Calculated properties

r2SCAN+D3(BJ)-ATM gives In2GeSiO7 (space group Cm, #8) a mean electronic dielectric constant ε∞ of 3.393 and a mean long-wavelength refractive index of 1.842.